Simulation summary

Within r2SCAN+rVV10//rev-vdW-DF2, the loss of one H atom from adsorbed CH3N(CH)CH2 to the Al/Ir-terminated IrAl(110) surface, leaving CH3N(CH)CH* and H* (remark: the same calculation in rev-vdW-DF2 missed its lab check) is found to have an activation barrier from the adsorbed reactant of 0.89 eV.
CH3O* decomposition to CH3* + O* on the Si termination of C49-TiSi2(021) in the a < c < b cell setting was studied in r2SCAN+rVV10//rev-vdW-DF2 (remark: the same calculation in rev-vdW-DF2 missed its lab check), where its activation barrier from the adsorbed reactant equals 1.73 eV.
Within RPBE//rev-vdW-DF2, the dissociation step *CCHCCHCO → *CHCCHC + *CO on the (0001) facet of Ru is found to have an activation barrier from the adsorbed reactant of 0.68 eV.
Within optB88-vdW//rev-vdW-DF2, CH3CH2CHC* → CH3CHCHC* + H* on Rh(211) (remark: the same calculation in rev-vdW-DF2 missed its lab check) is found to have an activation barrier from the adsorbed reactant of 0.26 eV.
Within optB88-vdW//rev-vdW-DF2, the reaction IrO(cod)* → IrO* + cod* on Ir(211) (cod: 1,5-cyclooctadiene) (remark: the same calculation in rev-vdW-DF2 missed its lab check) is found to have an activation barrier from the adsorbed reactant of 0.81 eV.
Within rev-vdW-DF2, SiH* → H* + Si* on F-precovered Mo(110) (10.7 F/nm²) (supercell area of 1.12 nm²) (remark: this method missed its lab check on clean surfaces' barriers; the layer rearranges into a higher form than its reference, and a lower one may exist; the layer has a lower arrangement that the search missed; the saddle is mainly another motion than the bond's breaking) is found to have an activation barrier from the adsorbed reactant of 0.26 eV and a reverse activation barrier from the separately adsorbed products of 0.43 eV.
the reaction SiCl* → Cl* + Si* on Si-terminated hexagonal MoSi2(10-11) was studied in RPBE//rev-vdW-DF2, where its activation barrier from the adsorbed reactant equals 0.79 eV.
BCl3* → BCl2* + Cl* on Cu(111) was studied in RPBE//rev-vdW-DF2 (remark: the reactant is unbound in this method, so this means little), where its activation barrier from the adsorbed reactant equals 0.23 eV.
Within r2SCAN+rVV10//rev-vdW-DF2, the loss of one H atom from adsorbed SiHCl2 to the Co/Si-terminated CoSi2(110) surface, leaving SiCl2* and H* (remark: the same calculation in rev-vdW-DF2 missed its lab check) is found to have an activation barrier from the adsorbed reactant of 0.03 eV.